Simulation summary

Compound, Case, Functional, Remark, Harmonic wavenumber (intensity-weighted mean) [cm-1], Harmonic wavenumber with D in place of H [cm-1]
amorphous SiO2 surface with 4.1 OH groups per nm², "band of the O-H stretch of hydrogen-bonded OH bonded to Si (the lower in wavenumber of 2 such; 2 modes per cell) at the reacting site after the step O-H* + Si(nPr)(OMe)3 → O-Si(OMe)3* + C3H8, A_cell = 1.5 nm²", r2SCAN+rVV10, "such values missed their lab check in r2SCAN+rVV10; one small patch, and a learned potential made the glass; the product may have lower forms", 3391, 2477